Calculated properties

BiIn2IrO8 in Cmmm; DFT (r2SCAN); highest phonon frequency: 754 cm-1; mean phonon frequency: 349 cm-1; Debye temperature of the mean phonon frequency: 670 K; widest phonon gap: 52 cm-1; zero point energy: 65.0 meV/atom; isochoric specific heat at 298 K: 0.303 J/(g K)
SrZrWO6 in P-31c, no. 163; DFT (r2SCAN); highest phonon frequency: 798 cm-1; mean phonon frequency: 354 cm-1; Debye temperature of the mean phonon frequency: 679 K; widest phonon gap: 58 cm-1; zero point energy: 65.9 meV/atom; isochoric specific heat at 298 K: 0.372 J/(g K)
CaY2Ge4O12 in Cmme, no. 67; DFT (r2SCAN); highest phonon frequency: 900 cm-1; highest longitudinal phonon frequency at gamma: 890 cm-1; mean phonon frequency: 385 cm-1; Debye temperature of the mean phonon frequency: 739 K; widest phonon gap: 118 cm-1; zero point energy: 71.7 meV/atom
zirconium(IV) nitride in Pnma, no. 62; DFT (r2SCAN); highest phonon frequency: 779 cm-1; mean phonon frequency: 370 cm-1; Debye temperature of the mean phonon frequency: 710 K; widest phonon gap: 0 cm-1; zero point energy: 68.8 meV/atom; isochoric specific heat at 298 K: 0.399 J/(g K)